1. TiCl4(ads) → TiCl3(ads) + Cl(ads) on TiSi2(111) (C54 phase, Si termination, Si precoverage 8.8 nm⁻²), supercell area of 1.36 nm²: r2SCAN+rVV10//rev-vdW-DF2 (remark: the same calculation in rev-vdW-DF2 missed its lab check on clean surfaces' barriers) forward barrier Ea,fwd, referenced to the adsorbed reactant 0.30 eV, ETS − E(gas-phase reactant) -0.23 eV, transition-state destabilization relative to the clean surface, both energies referenced to the gas (positive = less stable) 0.29 eV
2. glassy InGaZnO4, O atom (bonded to 2 In and 1 Ga; 2.58 Å from the defect) at an O vacancy holding one H (charge -1; as H on metal; the missing O was bonded to 1 In and 3 Zn; nearest metals In at 1.4 Å, Zn at 2.2 Å, Zn at 2.4 Å, Zn at 3.0 Å and In at 3.2 Å): r2SCAN (remark: such values missed their lab check; a learned potential made the glass; metals trap two of the electrons, and in HSE06 such forms are almost never as stable as charge +1; includes a lasting rearrangement of the glass) ¹⁷O NMR quadrupolar coupling parameter C_Q 3.54 MHz, quadrupole asymmetry parameter η 0.65
3. alpha-alumina (space group R-3c, rhombohedral), Cu at the Al position, neutral defect with 2 unpaired electrons, concentration 1 × 10²⁰ cm⁻³, directionally averaged: HSE06 (partly with r2SCAN force constants) + T-matrix and Boltzmann transport (remark: the same calculation in r2SCAN missed its lab check; leaves out scattering by the defect's spin or reorientation) κL at 200 K 59.4 W/m·K, κL at 400 K 23.7 W/m·K, κL at 600 K 15.5 W/m·K
4. P21/c HfO2 with 6.25% of the cations replaced by Si, epitaxial constraint: polar phase (111), biaxial strain 0%, orientation of lowest energy for this phase, 1 SQS, Hf30Si2O64: r2SCAN+rVV10 (remark: not checked against measurements; the monoclinic phase is strongly distorted) εr^S (static, mean) 24.3, static out-of-plane κ at fixed strain, long axis ≈55° and twofold axis ≈55° from the film normal, normal within its acute angle 19.9, mean optical dielectric constant 4.49, smallest principal value of εr^S (static) 15.7, middle principal static relative permittivity at fixed strain 23.0, largest eigenvalue of the static dielectric tensor at fixed strain 34.4
5. Si(001)-2x1:H, reaction H* + H* → H2(g) (recombinative desorption) with one atom from each of two neighbouring top atoms that aren't dimerised (SiH-H and SiH-H), 2.36 nm² supercell: ωB97M-V//r2SCAN+rVV10 with a CCSD(T) cluster correction (remark: r2SCAN+rVV10 missed its lab check on barriers; a lower path may exist) energy barrier 3.02 eV, reverse barrier height with respect to the products in their adsorbed state 2.80 eV
6. gaseous Cu(N(CH3)2)(acac), acac: acetylacetonate: ωB97X-D3(BJ) μ 0.32 D
7. diamond-cubic Ge (space group Fd-3m), Ni on Ge's site, net spin 2 μB at charge 0 and 1 μB at charge -1: r2SCAN (remark: the spin is unsure; from an extrapolated curve; such values missed their lab check) Franck–Condon relaxation energy in charge state 0 after a vertical transition from charge state -1 0.07 eV, electron–phonon coupling strength (Huang–Rhys factor) in charge state 0, from the geometry of charge state -1 7.7
8. substitutional C on Si sites at the (114)[1-10] symmetric tilt grain boundary of C11b-WSi2, substituted for Si where the boundary is most open, one solute atom per 0.82 nm² of grain boundary: r2SCAN (remark: not checked against measurements) bulk-to-segregation-site energy difference for the solute, substitutional in bulk WSi2 as reference (negative = exothermic segregation) -2.53 eV
9. baddeleyite-type hafnium oxide, S at the O position, threefold O site, neutral, S relaxed off the site: HSE06 distance r(S–O) to the nearest O (counting atoms neighbouring S or its initial position) 2.68 Å, k_stretch(S–O) for the O closest to S among those adjacent to it or to its initial site 4.4 eV/Å², S–O distance for the 2nd nearest O atom among the neighbors of S and of its initial site 2.82 Å, spring constant for stretching between sulfur and the 2nd closest oxygen atom adjacent to it or to its initial position 3.2 eV/Å²
10. In_3 on O-terminated TiN(111), O filling every site of the next N layer, energetically best arrangement flat on the substrate: r2SCAN+rVV10 (remark: an idealized termination) shortest intracluster In–In distance 3.83 Å, d_min(O_surf) 2.34 Å, overall charge state of the cluster from Bader charge analysis 2.35 e, net Hirshfeld spin moment of the cluster 0.0 Bohr magnetons, adhesion energy relative to the free cluster frozen in its supported geometry (positive = bound) 5.53 eV
11. CH3CHC(a) → CH2CHC(a) + H(a) on the Si-terminated (111) face of NiSi2: optB88-vdW//rev-vdW-DF2 (remark: the same calculation in rev-vdW-DF2 missed its lab check) forward barrier Ea,fwd, referenced to the adsorbed reactant 1.06 eV
12. adlayer of TaCp on N-terminated ε-TaN(10-11), supercell area of 1.96 nm²: RPBE//rev-vdW-DF2 (remark: not checked against measurements) E_f per adsorbate at 3.6 nm⁻² (average, referenced to Ta(s), CH4(g) and H2(g)) 5.86 eV, E_f per adsorbate at 4.1 nm⁻² (average, referenced to Ta(s), CH4(g) and H2(g)) 6.10 eV
13. free pair of neutral chlorine and iron atoms, zero of energy at infinitely separated atoms, lowest electronic state obtained: scalar-relativistic MP2 (remark: not checked against measurements) interatomic potential at 0.2 Å 8444.6 eV, interatomic potential at 0.25 Å 5311.8 eV, interatomic potential at 0.3 Å 3474.4 eV, interatomic potential at 0.35 Å 2350.3 eV, interatomic potential at 0.4 Å 1631.8 eV, interatomic potential at 0.45 Å 1167.4 eV
14. low quartz (silica), N at the O position adjacent to C at the O position, charge 0, spin 1/2, about C1 symmetry, nucleus: N with 1 C at 1.45 Å and 2 Si at 1.75 to 1.76 Å, part of the defect, 1.45 Å from the atom with the most spin: DD-PBE0 on HSE06 geometries ¹⁴N Fermi contact hyperfine constant 6.38 MHz, dipolar hyperfine coupling T of ¹⁴N (A∥ = A_iso + 2T) 9.20 MHz, quadrupolar coupling constant CQ for nitrogen-14 3.13 MHz, Voronoi atomic spin population ρ 0.162 electrons
15. cubic LuB12 (lutetium dodecaboride) (space group Fm-3m, cubic), r2SCAN-optimized geometry: r2SCAN + spin-orbit coupling + Boltzmann transport with a constant mean free path (remark: the same calculation in r2SCAN missed its lab check) apparent Hall density at T = 295 K based on the magnitude of the average RH 1.34 ×10²² cm⁻³, 295 K Hall mobility per nm of MFP 2.53 cm²/Vs
16. O-site vacancy in 1:1 In:Ga amorphous oxide (cation atomic ratio), mean across samples, EF at CBM, reservoir ½O2: DD-PBE0 (remark: a learned potential made the glass; not checked against measurements) sum of the lowest formation energy and the long-range migration barrier, charge +2 4.21 eV
17. gaseous SiOFBr, name: bromofluorooxosilicon: ωB97M-V without VV10//ωB97X-D3(BJ) dipole moment μ 3.19 D
18. ZrO2:Zn (Pca2₁, 3.12% cation-site substitution, 1.56% of O sites vacant for charge balance), film orientation (111), biaxial strain +2%, alloy model: one Zr31ZnO63 SQS, domain state: single, tensor axes: 1 = long axis, 3 = P direction from the fluorite reference: r2SCAN (remark: not checked against measurements) elastic constant C11 237 GPa, elastic constant C22 351 GPa, elastic constant C33 359 GPa, elastic constant C23 111 GPa, elastic constant C13 62 GPa, elastic constant C12 82 GPa
19. amorphous mixed oxide of indium, gallium and zinc in the atomic proportions 2:1:3, In atom (bonded to 5 O; to 6 O without the defect; 3.76 Å from the defect) at an O vacancy (charge 0; the missing O was bonded to 1 In, 1 Ga and 2 Zn; nearest metals Zn at 1.7 Å, In at 1.7 Å, Ga at 2.0 Å, Zn at 2.4 Å and Zn at 3.5 Å): r2SCAN (remark: not checked against measurements; a learned potential made the glass; it may ionize in a larger cell; includes a lasting rearrangement of the glass; with the core hole its sign may differ) In 1s binding energy shift in the initial-state approximation, relative to the In mean in the pristine film 0.48 eV, ΔEB(In 1s, initial state) with respect to the same site in the defect-free cell 0.06 eV
20. clean platinum (111) surface, reaction SiMe2(NMe2)2 → C6H17N2Si* + H* (by C-H scission; SiMe2(NMe2)2 = bis(dimethylamino)dimethylsilane), surface cell area 1.07 nm²: optB88-vdW//r2SCAN+rVV10 (remark: not checked against measurements; its electronic state is in doubt) reaction energy to the adsorbed products, relative to the separated reactants -1.82 eV
21. the reactant complex of the gas-phase reaction HfCpCl3 + Si(OH)2(OSiH3)2 → Hf(OSi(OH)(OSiH3)2)CpCl2 + HCl, singlet; second reactant: a molecular model of a geminal silanol; surface modeled: silica: ωB97X-D3(BJ) relative entropy at 298 K and 1 bar (vs. separated reactants) -223.4 J/(mol K), overall charge on the first reactant's atoms by Hirshfeld (stockholder) partitioning -0.08 e
22. bare Ru(0001), reaction MoO2Cl2 → MoOCl2* + O* at a full inhibitor layer of acetic acid (bound by AcOH → C2H3O2* + ½ H2; 7.6 per nm²), 1.57 nm² cell: r2SCAN+rVV10 (remark: not checked against measurements; the adsorbed precursor is ionized, so this holds only at about one per cell; the inhibitors move aside, over an unknown barrier) activation barrier from the adsorbed state 2.26 eV
23. SrNi5P3 (space group Cmcm), r2SCAN structure, axes a < c < b: HSE06 + Boltzmann transport with a constant mean free path (remark: the same calculation in r2SCAN missed its lab check) apparent Hall density at T = 295 K based on the magnitude of the average RH 4.29 ×10²² cm⁻³, 295 K Hall mobility per nm of MFP 0.645 cm²/Vs
24. gas-phase formation of MoO(SiCl3)Cl2 and HCl from MoOCl3 and SiHCl3 by silylation: transition-state theory with Eckart tunneling on ωB97M-V//ωB97X-D3(BJ) (remark: not checked against measurements) log10 of the per-collision reaction probability at 100 °C in the high-pressure limit -23.6, log10 of the per-collision reaction probability at 200 °C in the high-pressure limit -19.8, log10 of the per-collision reaction probability at 300 °C in the high-pressure limit -17.4, log10 of the per-collision reaction probability at 400 °C in the high-pressure limit -15.6
25. amorphous Ga-Zn oxide (Ga:Zn = 5:1), Ga atom (bonded to 4 O; 3.56 Å from the defect) at interstitial H (charge -1; as H on metal; nearest metals Zn at 1.7 Å, Ga at 1.7 Å, Zn at 3.1 Å, Ga at 3.2 Å and Zn at 3.2 Å): r2SCAN (remark: not checked against measurements; a learned potential made the glass; usually not the lowest form at this charge; includes a lasting rearrangement of the glass; without the cell's charged background, about 0.2 eV higher per unit of positive charge; with the core hole its sign may differ) Ga 1s binding energy shift in the initial-state approximation, relative to the Ga mean in the pristine film -0.10 eV, ΔEB(Ga 1s, initial state) with respect to the same site in the defect-free cell -0.07 eV
26. gas-phase reaction Nb(NtBu)(NEt2)3 + H2O → Nb(NtBu)(NEt2)2(OH) + HNEt2: ωB97M(2)//PBE0-D3(BJ) (remark: not checked against measurements; the reactants first form a complex; the barrier from the reactants' complex may be much higher) Δ‡H (one step, 298 K, from separated reactants) -8.7 kJ mol⁻¹
27. the first transition state in the aqueous cleavage of the Si-O bond of Si(OSiH3)2(OH)-OSiH3 (a cluster model of SiO2) by OH⁻, 3 further explicit waters, etchant at 1 mol/L, associative path; at this point: Si-O forms and 2 H transfers: ωB97M-V/SMD//B3LYP-D4 bond order (Wiberg) of the Si–O linkage to the departing fragment 0.68, charge of the central Si in Knizia's intrinsic atomic orbital scheme 1.86 e, intrinsic atomic orbital (IAO) charge of the departing oxygen -1.01 e, Wiberg bond order (WBO) of the forming silicon–oxygen bond 0.30
28. appearance of Br⁺ from gaseous GeBrI under electron impact (co-products: GeI + 2 e⁻): r2SCAN-D4//ωB97X-D3(BJ) (remark: not checked against measurements) minimum energy thermochemically required for the reaction at 0 K 15.25 eV
29. the gas-phase ion-pair formation e⁻ + Sc(OH)2 → Sc(OH)⁺ + OH⁻ + e⁻: CCSD(T)//ωB97X-D3(BJ) (remark: not checked against measurements) minimum energy thermochemically required for the reaction at 0 K 9.92 eV
30. cubic ScAl2 (space group Fd-3m, cubic), interstitial Sc, after kicking one aluminum atom out of its site: PBEsol + dilute-defect thermodynamics (remark: not checked against measurements) effective energy of formation of the defect at low temperature, stoichiometric crystal 4.35 eV
31. ZrO2(-111) (monoclinic, clean surface), ordered monolayer of the thiol C8H18S (R-SH → RS* + H*, R = octyl, H* on a surface anion), molecular coverage 4.51 nm⁻², 2 per periodic cell: rev-vdW-DF2 (remark: this kind of calculation missed its lab check; such changes were mostly too negative; protons moved, so the layer isn't quite the equation's product) work function change upon coating (vacuum level shift, no band bending) -0.56 eV
32. clean molybdenum (110) surface, reaction HfCpCl3 → Hf(C5H5)Cl2* + Cl* (HfCpCl3 = trichloro(cyclopentadienyl)hafnium), 1.12 nm² supercell, gas pressure 10 Pa: transition-state theory on optB88-vdW//r2SCAN+rVV10 (remark: r2SCAN+rVV10 missed its lab check on sticking probabilities; an upper limit; no saddle was found; the adsorbed molecule has a nearly broken bond) log10 of the net turnover frequency in s⁻¹ at 150 °C, neglecting competing reactions 4.1, log10 of the net turnover frequency in s⁻¹ at 250 °C, neglecting competing reactions 4.1, log10 of the net turnover frequency in s⁻¹ at 350 °C, neglecting competing reactions 4.1, log10 of the net turnover frequency in s⁻¹ at 450 °C, neglecting competing reactions 4.0